Simulation summary

[r2SCAN meta-GGA] tungsten (W) (Im-3m), ordered Ta-for-W substitution (1 per 16 W sites), uncharged W15Ta ordered cell, symmetry Pm-3m, pulled along [100] under uniaxial stress: transverse strain ε_[010] under an applied tensile strain of 1% = -0.3 %, transverse strain ε_[010] under an applied tensile strain of 2.5% = -0.6 %, transverse strain ε_[010] under an applied tensile strain of 5% = -1.3 %, transverse strain ε_[010] under an applied tensile strain of 7.5% = -2.0 %, transverse strain ε_[010] under an applied tensile strain of 10% = -2.7 %, transverse strain ε_[010] under an applied tensile strain of 12.5% = -3.5 %
[r2SCAN meta-GGA] orthorhombic hafnium disilicide (HfSi2) (Cmcm), C49 structure with c < a < b, stretched along [100], all other stresses fully relaxed (remark: past the first instability in r2SCAN): strain perpendicular to both the pulling direction and [010] at 12.5% axial extension = -3.1 %, strain perpendicular to both the pulling direction and [010] at 15% axial extension = -3.6 %, strain perpendicular to both the pulling direction and [010] at 17.5% axial extension = -4.2 %, strain perpendicular to both the pulling direction and [010] at 20% axial extension = -4.7 %, strain perpendicular to both the pulling direction and [010] at 22.5% axial extension = -4.9 %, strain perpendicular to both the pulling direction and [010] at 23.8% axial extension = -5.0 %
[DFT (PBEsol)] cubic equiatomic iron-cobalt (CoFe) (Pm-3m), under uniaxial tension along [111], all other stress components relaxed: transverse strain ε_[1-10] under an applied tensile strain of 1% = -0.2 %, transverse strain ε_[1-10] under an applied tensile strain of 2.5% = -0.6 %, transverse strain ε_[1-10] under an applied tensile strain of 5% = -1.1 %, transverse strain ε_[1-10] under an applied tensile strain of 7.5% = -1.6 %, transverse strain ε_[1-10] under an applied tensile strain of 10% = -2.2 %, transverse strain ε_[1-10] under an applied tensile strain of 12.5% = -2.7 %
[r2SCAN meta-GGA] tetragonal silica (SiO2) (P4_12_12), low cristobalite, [001] uniaxial tensile loading, transverse and shear stresses relaxed (remark: past the first instability in r2SCAN): transverse strain ε_[100] under an applied tensile strain of 5% = 0.8 %, transverse strain ε_[100] under an applied tensile strain of 7.5% = 1.3 %, transverse strain ε_[100] under an applied tensile strain of 10% = 1.8 %, transverse strain ε_[100] under an applied tensile strain of 12.5% = 2.4 %, transverse strain ε_[100] under an applied tensile strain of 15% = 2.3 %, transverse strain ε_[100] under an applied tensile strain of 15.6% = 2.1 %
[r2SCAN meta-GGA] cubic aluminum phosphide (AlP) (F-43m), under uniaxial tension along [100], all other stress components relaxed (remark: past the first instability in r2SCAN): strain perpendicular to both the pulling direction and [010] at 32.5% axial extension = -5.1 %, strain perpendicular to both the pulling direction and [010] at 35% axial extension = -5.3 %, strain perpendicular to both the pulling direction and [010] at 37.5% axial extension = -6.0 %, strain perpendicular to both the pulling direction and [010] at 40% axial extension = -7.0 %
[r2SCAN meta-GGA] hexagonal AlNTi2 (P6_3/mmc), MAX phase, tensile loading along [2-1-10] under uniaxial-stress conditions (remark: past the first instability in r2SCAN): strain perpendicular to both the pulling direction and [0001] at 20% axial extension = -2.8 %, strain perpendicular to both the pulling direction and [0001] at 22.5% axial extension = -3.2 %, strain perpendicular to both the pulling direction and [0001] at 25% axial extension = -3.9 %, strain perpendicular to both the pulling direction and [0001] at 26.2% axial extension = -4.4 %
[r2SCAN meta-GGA] hexagonal palladium silicide (Pd2Si) (P-62m), Fe2P prototype, [0001] tensile loading, all other stresses zero: transverse strain ε_[2-1-10] under an applied tensile strain of 1% = -0.4 %, transverse strain ε_[2-1-10] under an applied tensile strain of 2.5% = -0.9 %, transverse strain ε_[2-1-10] under an applied tensile strain of 5% = -1.8 %, transverse strain ε_[2-1-10] under an applied tensile strain of 7.5% = -2.6 %, transverse strain ε_[2-1-10] under an applied tensile strain of 10% = -3.3 %
[r2SCAN meta-GGA] molybdenum (Mo) (Im-3m), ordered Ta-for-Mo substitution (1 per 16 Mo sites), uncharged Mo15Ta ordered cell, symmetry Pm-3m, pulled along [100] under uniaxial stress: strain perpendicular to both the pulling direction and [010] at 13.4% axial extension = -3.5 %, strain perpendicular to both the pulling direction and [010] at 15% axial extension = -4.1 %, strain perpendicular to both the pulling direction and [010] at 17.5% axial extension = -5.0 %